ordered Ge0.5Si0.5O2 in #7, +0.5% strain applied along the [010] axis
functional: PBEsol
unit-cell parameter a: 5.032 Å
b-axis length: 7.095 Å
c lattice constant: 5.147 Å
mass per unit volume: 2.977 g cm⁻³
mean nearest-neighbour (NN) spacing: 1.666 Å
minimum first-shell distance around O: 1.619 Å

CuCr2Se4 in #227
functional: HSE06
magnetic moment per atom: 0.81 μB per atom
experimental value: saturation moment per atom 0.706 μB (normal spinel)

Gd3Mn2Ge3 in Cmcm
functional: PBE+U
magnetic moment per atom: 1.93 μB per atom

cubic CaNbO3
functional: SevenNet-0 (machine-learned potential)
K0: 179 GPa

VTiSi2 in #65
functional: r²SCAN
DOS within ~0.2 eV of EF: 0.608 states/eV per atom
avg. Fermi velocity vF: 3.515 10⁵ m/s

Ga2B3N3P2 in #8, at p = 15 GPa
functional: PBE
largest N–ligand distance in the first coordination shell: 1.778 Å
volumetric change: -7.111 %

InMnHfF7 in Cmcm
functional: PBE+U
magnetic moment per atom: 0.50 μB per atom

CoNi4Si10 in R-3m, +1% uniaxial strain along [0001]
functional: PBEsol
average lateral strain: -0.241 %

ZrSi2O6 in #5, +1.2% strain applied along the [010] axis
functional: LDA
theoretical Eg^dir: 5.237 eV

PbSrTi2O6 in P4mm
functional: r2SCAN0
theoretical bandgap energy: 4.34 eV
experimental value: Pb0.5Sr0.5TiO3 (alloy): optical gap 3.55 eV (film)

LaMoSb3 in #57
functional: PBE
formation energy: -0.48 eV atom⁻¹

NaLiS2 in P63/mmc
functional: LDA
electron effective mass m*: 0.95 mₑ